Simulation summary

crystal; system; theory; remark; electronic free energy relative to AbA BaB stacking with 3×10¹³ holes per cm² [meV per unit cell]; electronic free energy relative to AbA BaB stacking with 1×10¹³ holes per cm² [meV per unit cell]; electronic free energy relative to AbA BaB stacking with 0.3×10¹³ holes per cm² [meV per unit cell]; electronic free energy relative to AbA BaB stacking with no carriers [meV per unit cell]; electronic free energy relative to AbA BaB stacking with 0.3×10¹³ electrons per cm² [meV per unit cell]; electronic free energy relative to AbA BaB stacking with 1×10¹³ electrons per cm² [meV per unit cell]
vertical heterostructure of anti-aligned MoS₂ (bottom, AbA) and WS₂ (top, CbC) monolayers; stacking order: bottom → top, anions: uppercase, lattices: strained to match, doping: symmetric dual gate, carrier temperature: 300 K, geometry: fixed; rev-vdW-DF2; not checked against measurements; 18.04; 17.97; 17.91; 17.87; 17.89; 18.00